Computed values

According to PET-OMat-S (machine-learned potential), a neutral copper monovacancy in PdNiCu (space group I4mm, No. 107) (27-atom cell, μi = μi(pure element)) has a defect formation energy of 1.46 eV.
According to PET-OMat-S (machine-learned potential), a neutral niobium monovacancy in Nb3Sb (space group Pm-3n, No. 223) (32-site supercell, μ_Sb at the Sb-rich limit) has a defect formation energy of 1.63 eV.
At the DFT-r2SCAN level, a neutral copper antisite on the magnesium site in MgLaCuZn (space group F-43m, No. 216) (32-atom cell, μi = μi(pure element)) shows a defect formation energy of 1.12 eV.
At the r2SCAN+SOC level, a neutral C vacancy (site 1 of 8) in Ta4MoSi3C8 (space group P3m1) (48-atom cell, from the pure elements) shows a defect formation energy of 2.23 eV.
At the DFT-PBEsol level, a neutral silver self-interstitial in Ba3Pd2Ag7 (space group C2/m, No. 12) (36-atom cell, μi = μi(pure element)) (remark: doubtful) shows a defect formation energy of 1.71 eV.
According to DFT-r2SCAN, a neutral sulfur monovacancy (site 4 of 4) in Pt4S4Se3Te (space group P3m1, No. 156) (36-atom cell, μi = μi(pure element)) (remark: doubtful: it includes the strain energy of another functional's geometry) has a defect formation energy of 1.83 eV.
At the vdW-DF3-opt1 level, a neutral platinum antisite on the silicon site (site 1 of 3) in La2Pt3AuSi4 (space group P-4m2, No. 115) (30-atom cell, μi = μi(pure element)) (remark: doubtful: it includes the strain energy of another functional's geometry) shows a defect formation energy of 1.31 eV.
According to PET-OMat-S (machine-learned potential), a neutral helium interstitial defect in Ti5TaN6 (space group C2/m, No. 12) (36-atom cell, μi = μi(pure element)) has a defect formation energy of 3.33 eV.
At the DFT (LDA) level, a neutral bromine antisite on the chlorine site in Cs3ClBr2 (space group P-3m1, No. 164) (24-atom cell, μi = μi(pure element)) (remark: doubtful: it includes the strain energy of another functional's geometry) shows a defect formation energy of 0.04 eV.
At the DFT (LDA) level, a neutral lithium interstitial defect in Sr2Au2PAs (space group P-6m2, No. 187) (24-atom cell, μi = μi(pure element)) (remark: doubtful: it includes the strain energy of another functional's geometry) shows a defect formation energy of 0.93 eV.
According to DFT-HSE06, a neutral yttrium monovacancy (next to 4 Bi and 2 Se) in Y5Bi4Se (space group I4/m, No. 87) (30-atom cell, μi = μi(pure element)) (remark: doubtful: it includes the strain energy of another functional's geometry) has a defect formation energy of 2.42 eV.
At the DFT-HSE06 level, a neutral sulfur monovacancy (2-fold site) in Ge2TeS2 (space group Cc, No. 9) (30-atom cell, μi = μi(pure element)) shows a defect formation energy of 1.25 eV.
At the DFT-PBEsol level, a neutral indium antisite on the rhodium site in Zr2Rh2In (space group P4/mbm, No. 127) (30-atom cell, μi = μi(pure element)) (remark: doubtful) shows a defect formation energy of 1.26 eV.
At the r2SCAN+D3(BJ)-ATM level, a neutral oxygen monovacancy (next to 2 Ru) in Ba2TiRuO6 (space group P4/mmm, No. 123) (40-atom cell, μi = μi(pure element)) (remark: doubtful: it includes the strain energy of another functional's geometry) shows a defect formation energy of 3.96 eV.
According to DFT-r2SCAN, a neutral oxygen interstitial defect in TaSn2 (space group P3112, No. 151) (27-site supercell, μ_Ta at the Ta-rich limit) has a defect formation energy of -1.16 eV.
At the r2SCAN+D3(BJ) level, a neutral arsenic antisite on the palladium site (12-fold site) in Pd7InSb2As2 (space group C2/m, No. 12) (48-atom cell, μi = μi(pure element)) (remark: doubtful: it includes the strain energy of another functional's geometry) shows a defect formation energy of 1.51 eV.